Relaxed structures from a DFT study of an ordered monolayer of the phosphonic acid C18H39O3P (R-PO(OH)2 → RPO3H* + ½ H2, R = octadecyl) on bare Pt(111)

They can include metastable forms, forms that only their symmetry keeps from distorting, and reference structures, such as a clean host or a free molecule. Many lattices were held, and may come from another functional. Learned potentials proposed many of the starting structures, and made any amorphous part.

A slab (36 C, 76 H, 6 O, 2 P and 28 Pt atoms), relaxed in rev-vdW-DF2 with the first 14 atoms held:
148
Lattice="-9.7146 -2.4037 0 0 -4.8075 0 0 0 54" pbc="T T F"
Pt -6.939 -5.609 1
Pt -4.163 -5.609 1
Pt -8.327 -3.205 1
Pt -5.551 -3.205 1
Pt -2.776 -3.205 1
Pt 0 -3.205 1
Pt -1.388 -0.801 1
Pt -8.327 -6.41 3.266
Pt -6.939 -4.006 3.266
Pt -4.163 -4.006 3.266
Pt -1.388 -4.006 3.266
Pt -5.551 -1.603 3.266
Pt -2.776 -1.603 3.266
Pt 0 -1.603 3.266
Pt -8.312 -4.482 5.539
Pt -0.007 -4.488 5.547
Pt -5.562 -4.481 5.572
Pt -2.765 -4.482 5.573
Pt -6.92 -2.074 5.571
Pt -4.18 -2.078 5.63
Pt -1.428 -2.084 5.559
Pt -0.004 -2.352 7.835
Pt -1.371 -4.755 7.938
Pt -6.951 -4.725 7.884
Pt -4.158 -4.737 7.884
Pt -8.359 -2.319 7.856
Pt -5.531 -2.329 7.963
Pt -2.767 -2.323 7.958
O -7.099 -4.682 9.977
O -5.725 -2.462 10.105
O -2.761 -2.329 10.157
O -1.07 -0.364 10.322
H -9.173 -2.773 10.505
O -8.227 -2.404 10.455
H -3.255 -3.831 10.597
P -6.902 -3.297 10.612
O -3.536 -4.78 10.828
P -2.338 -1.026 10.869
H -7.988 -5.357 12.197
H -5.724 -4.177 12.437
C -6.687 -3.64 12.365
H -1.272 -2.18 12.646
C -2.118 -1.469 12.615
H -3.651 -2.993 12.714
C -7.835 -4.51 12.889
H -8.775 -3.926 12.875
H -6.592 -2.69 12.918
H -1.797 -0.552 13.146
H -4.213 -1.39 13.192
C -3.36 -2.089 13.276
H -8.8 -6.814 14.048
H -6.628 -5.584 14.328
C -7.593 -5.04 14.299
H -9.68 -5.427 14.693
H -4.456 -4.169 14.73
C -3.133 -2.465 14.747
C -8.715 -5.967 14.757
H -2.211 -3.074 14.827
H -7.485 -4.2 15.012
H -5.234 -2.671 15.245
C -4.3 -3.259 15.342
H -2.948 -1.552 15.348
H -9.704 -3.495 15.905
C -8.536 -6.5 16.174
H -7.564 -2.219 16.255
H -0.918 -4.512 16.483
C -9.663 -2.632 16.598
H -5.32 -5.46 16.681
C -4.111 -3.671 16.806
H -8.476 -5.652 16.883
H -3.15 -4.211 16.914
H -6.211 -4.029 17.203
C -5.246 -4.561 17.324
H -4.023 -2.768 17.441
H -0.979 -2.537 17.764
C -9.531 -3.133 18.032
H -8.559 -3.652 18.155
H -1.919 -1.147 18.311
C -0.949 -1.666 18.447
H -6.267 -2.004 18.594
H -9.496 -7.076 18.723
C -5.097 -4.999 18.784
H -4.126 -5.516 18.916
H -7.199 -5.404 19.109
C -6.228 -5.92 19.25
H -5.052 -4.105 19.437
H -1.991 -3.961 19.637
C -0.833 -2.149 19.89
H -9.575 -5.067 20.027
H -2.936 -2.568 20.166
C -1.965 -3.082 20.31
H -7.275 -3.376 20.487
H -0.804 -1.275 20.569
C -6.109 -1.563 20.708
H -5.139 -2.079 20.856
H -8.216 -6.781 21
C -7.246 -2.489 21.149
H -6.078 -5.483 21.369
H -3.007 -5.366 21.527
C -1.85 -3.55 21.759
H -0.877 -4.062 21.902
H -3.953 -3.968 22.042
C -2.981 -4.48 22.191
H -8.296 -4.766 22.371
H -1.822 -2.668 22.429
C -7.14 -2.947 22.605
H -6.169 -3.459 22.759
H -9.246 -3.369 22.884
C -8.274 -3.88 23.036
H -7.118 -2.062 23.27
H -4.026 -1.943 23.429
C -2.866 -4.934 23.645
H -1.894 -0.639 23.792
H -4.969 -5.347 23.936
C -3.998 -1.052 24.087
H -9.328 -6.156 24.266
H -2.837 -4.046 24.306
C -8.168 -4.338 24.492
H -7.197 -4.85 24.644
H -0.559 -2.352 24.779
C -9.302 -5.268 24.928
H -8.144 -3.452 25.155
H -5.051 -3.307 25.341
C -3.88 -1.496 25.544
H -2.91 -2.012 25.69
H -5.984 -1.898 25.849
C -5.015 -2.414 25.996
H -3.844 -5.411 26.198
H -0.654 -0.317 26.181
C -9.19 -5.721 26.385
H -8.224 -6.242 26.532
H -1.582 -3.711 26.685
C -0.615 -4.231 26.835
H -9.153 -4.831 27.043
H -6.091 -4.674 27.256
C -4.894 -2.859 27.454
H -3.926 -3.375 27.593
H -7.007 -3.258 27.813
C -6.036 -3.775 27.892
H -4.857 -1.968 28.107
H -1.729 -1.659 28.105
C -0.499 -4.673 28.294
H -9.254 -2.8 28.437
H -2.618 -5.038 28.674
C -1.654 -0.762 28.742
H -5.918 -4.106 28.936
H -0.449 -3.778 28.942
H -1.53 -1.097 29.783

A slab (18 C, 38 H, 3 O, 1 P and 16 Pt atoms), relaxed in rev-vdW-DF2 with the first 8 atoms held:
76
Lattice="-5.5512 0 0 0 -4.8075 0 0 0 54" pbc="T T F"
Pt -2.776 -3.205 1
Pt 0 -3.205 1
Pt -4.163 -0.801 1
Pt -1.388 -0.801 1
Pt -4.163 -4.006 3.266
Pt -1.388 -4.006 3.266
Pt -2.776 -1.603 3.266
Pt 0 -1.603 3.266
Pt -1.235 -2.528 5.546
Pt -5.395 -0.107 5.527
Pt -3.997 -2.487 5.551
Pt -2.625 -0.099 5.627
Pt -5.1 -3.501 7.837
Pt -2.288 -3.517 7.933
Pt -3.701 -1.099 7.931
Pt -0.907 -1.096 7.851
O -2.149 -3.206 10.048
O -3.871 -1.233 10.12
H -4.306 -4.52 10.659
P -3.334 -2.538 10.76
O -4.538 -3.569 10.916
H -1.767 -0.29 11.798
H -0.716 -1.669 12.114
C -2.815 -2.099 12.426
C -1.615 -1.144 12.484
H -3.701 -1.646 12.908
H -2.607 -3.037 12.97
H -0.351 -3.624 13.404
H -4.844 -0.163 13.793
C -1.405 -0.643 13.916
C -0.238 -4.479 14.096
H -2.337 -0.15 14.259
H -1.269 -1.509 14.593
H -4.586 -2.159 15.08
C -0.113 -3.981 15.537
H -3.548 -3.529 15.478
H -1.057 -3.478 15.829
C -4.493 -3.025 15.763
H -0.018 -0.04 16.219
H -3.283 -0.717 16.726
H -2.261 -2.093 17.148
C -4.382 -2.522 17.202
C -3.201 -1.575 17.422
H -5.322 -2.008 17.481
H -4.297 -3.385 17.89
H -1.983 -4.068 18.374
H -0.969 -0.638 18.807
C -3.091 -1.058 18.856
H -4.03 -0.537 19.127
C -1.908 -0.115 19.074
H -3.014 -1.915 19.553
H -0.694 -2.601 20.029
C -1.804 -4.4 20.507
H -5.232 -3.978 20.465
C -0.621 -3.456 20.729
H -2.744 -3.878 20.773
H -1.73 -0.447 21.207
H -4.955 -1.139 21.699
H -3.95 -2.52 22.143
C -0.524 -2.936 22.163
H -1.464 -2.412 22.424
C -4.892 -1.995 22.398
H -0.457 -3.793 22.861
H -3.674 -4.495 23.386
C -4.809 -1.478 23.834
H -2.682 -1.076 23.835
H -0.198 -0.949 24.084
C -3.623 -0.546 24.083
H -4.754 -2.336 24.531
H -2.335 -3.076 25.061
C -3.543 -0.029 25.521
H -1.393 -4.478 25.61
H -4.475 -4.292 25.762
C -2.336 -3.928 25.761
H -3.506 -0.888 26.215
H -2.326 -3.524 26.785

A slab (18 C, 38 H, 3 O, 1 P and 16 Pt atoms), relaxed in rev-vdW-DF2 with the first 8 atoms held:
76
Lattice="2.7756 4.8075 0 -2.7756 4.8075 0 0 0 54" pbc="T T F"
Pt 0 1.603 1
Pt -1.388 4.006 1
Pt 1.388 4.006 1
Pt 0 6.41 1
Pt 0 3.205 3.266
Pt -1.388 5.609 3.266
Pt 1.388 5.609 3.266
Pt 0 8.012 3.266
Pt -1.384 2.415 5.538
Pt -2.77 4.806 5.54
Pt -1.378 7.226 5.543
Pt 0.005 4.795 5.576
Pt 0.018 1.63 7.802
Pt 0.017 6.442 7.817
Pt -1.36 4.036 7.896
Pt 1.398 4.04 7.909
O -1.46 3.902 10.003
O 1.489 4.007 10.04
H 0.123 1.724 10.395
P 0.041 9.15 10.749
O 0.114 1.088 11.156
H -0.274 7.283 12.103
H -0.585 3.252 12.322
C 0.043 8.316 12.341
H 2.024 3.954 12.965
C -1.373 3.494 13.054
H -1.144 4.5 13.453
H 1.065 6.298 13.769
H 0.733 1.938 13.984
C -1.351 2.456 14.178
C 0.034 2.24 14.787
H 0.705 7.548 14.97
H 0.421 3.197 15.191
H 2.402 5.042 15.485
H -0.667 5.393 15.684
C 0.037 1.182 15.891
C -1.356 5.721 16.487
H -0.657 1.49 16.697
H -0.936 6.669 16.878
H -1.804 3.733 17.215
H 0.69 4.046 17.389
C -1.371 4.677 17.603
C 0.011 4.391 18.193
H -2.053 5.011 18.409
H 0.449 5.336 18.572
H -0.462 2.416 18.941
H -0.737 7.505 19.097
C -0.013 3.357 19.318
C 1.368 3.057 19.902
H -0.685 3.709 20.125
H 1.821 3.999 20.273
H -1.899 5.9 20.665
H 0.607 6.157 20.808
C -1.437 6.838 21.034
C -0.057 6.527 21.614
H 0.674 2.395 21.842
H 0.407 7.466 21.978
H -0.562 4.57 22.388
H 1.943 4.803 22.53
C -0.094 5.507 22.751
C 1.284 5.188 23.333
H -0.756 5.88 23.557
H 1.757 6.126 23.685
H 0.756 3.247 24.128
H 0.491 8.264 24.255
C 1.238 4.18 24.481
C -0.161 8.656 25.059
H 0.586 4.57 25.286
H -2.453 4.781 25.413
H -0.699 6.72 25.857
H -0.943 2.101 25.985
C -0.209 7.648 26.209
C 1.175 7.319 26.769
H -0.855 8.045 27.014
H -1.111 3.415 27.169
H 1.121 6.579 27.584

A slab (18 C, 38 H, 3 O, 1 P and 16 Pt atoms), relaxed in rev-vdW-DF2 with the first 8 atoms held:
76
Lattice="-5.5512 0 0 0 -4.8075 0 0 0 54" pbc="T T F"
Pt -2.776 -3.205 1
Pt 0 -3.205 1
Pt -4.163 -0.801 1
Pt -1.388 -0.801 1
Pt -4.163 -4.006 3.266
Pt -1.388 -4.006 3.266
Pt -2.776 -1.603 3.266
Pt 0 -1.603 3.266
Pt -4.306 -2.481 5.546
Pt -1.517 -2.516 5.546
Pt -2.905 -0.099 5.525
Pt -0.123 -0.088 5.621
Pt -3.177 -3.479 7.831
Pt -1.82 -1.073 7.848
Pt -0.436 -3.489 7.934
Pt -4.571 -1.072 7.918
O -4.321 -1.32 10.039
O -0.484 -3.3 10.12
H -0.923 -0.008 10.658
P -5.504 -1.99 10.753
O -1.162 -0.962 10.901
H -3.786 -4.123 11.794
H -2.867 -2.697 12.294
C -5.007 -2.421 12.427
C -3.756 -3.305 12.539
H -0.333 -2.929 12.869
H -4.874 -1.478 12.986
H -2.129 -0.542 13.455
C -3.652 -3.884 13.954
H -4.507 -4.569 14.124
H -1.513 -3.889 14.245
C -2.347 -4.618 14.258
H -3.784 -3.07 14.693
H -0.634 -1.747 15.211
H -3.13 -1.316 15.603
C -2.368 -0.514 15.617
C -1.016 -1.099 16.025
H -0.281 -0.277 16.132
H -2.703 -4.607 16.394
H -4.791 -3.007 16.943
H -1.755 -2.762 17.197
C -1.064 -1.906 17.323
C -5.245 -2.418 17.766
H -4.567 -1.556 17.93
H -1.501 -1.283 18.128
H -3.427 -4.316 18.665
H -0.394 -4.154 18.854
C -5.291 -3.277 19.029
C -3.913 -3.754 19.488
H -3.264 -2.876 19.678
H -0.221 -2.703 19.846
H -2.074 -0.835 20.388
H -4.595 -0.711 20.543
C -3.958 -4.633 20.738
C -2.578 -0.286 21.209
H -1.943 -4.207 21.41
H -4.458 -4.079 21.557
H -0.73 -2.165 22.118
H -3.25 -2.062 22.248
C -2.624 -1.172 22.453
C -1.244 -1.619 22.934
H -0.619 -0.728 23.139
H -3.138 -0.626 23.269
H -4.948 -3.497 23.846
H -1.916 -3.397 23.971
C -1.292 -2.505 24.179
C -5.463 -2.951 24.662
H -4.839 -2.06 24.866
H -1.808 -1.962 24.995
H -3.581 -0.006 25.594
H -0.573 -4.729 25.699
C -5.508 -3.835 25.909
C -4.12 -4.263 26.385
H -3.504 -3.388 26.65
H -0.477 -3.292 26.72
H -4.175 -0.109 27.269
